monoclinic In6GaBi2 [C2/m, No. 12] by LDA => DOS near E_F (about ±0.2 eV) 0.426 states/eV per atom
monoclinic SrLaGa2 [P2_1/m, No. 11], (0 1 0) face, 6.5 Å thick film by HSE12s => DOS near E_F (about ±0.2 eV) 0.708 states/eV per atom
monoclinic VTeSe4 [C2/m, No. 12], free-standing 2D crystal, 3-layer by LDA => DOS near E_F (about ±0.2 eV) 0.504 states/eV per atom, spin polarization around the Fermi energy 86.62 %, largest atomic spin magnetic moment 1.190 μB
rhombohedral Ba2ZnAl [R3m, No. 160], (11-20) face, 4.5 Å thick film by r2SCAN+SOC (remark: doubtful) => DOS near E_F (about ±0.2 eV) 1.102 states/eV per atom
MgHfSn2 [R-3m], (10-10) surface, 3.8 Å film by r2SCAN (remark: doubtful) => DOS near E_F (about ±0.2 eV) 0.702 states/eV per atom
tetragonal Mg4RhNi [P4/mmm, No. 123] by TM (remark: doubtful) => DOS near E_F (about ±0.2 eV) 0.398 states/eV per atom
tetragonal SrScIn [P4/nmm, No. 129] by rMS-RPBEl => DOS near E_F (about ±0.2 eV) 0.503 states/eV per atom
monoclinic Y2Al3Si2 [C2/m, No. 12] by LDA => DOS near E_F (about ±0.2 eV) 0.299 states/eV per atom